At the HSE06 level, triclinic Ag3 As2 N1 O7 Sc1 [P1] (pair arrangement: intermediate) shows a calculated width of the largest electronic gap close to EF of 1.306 eV and a calculated electronic gap between occupied and empty levels of 1.306 eV.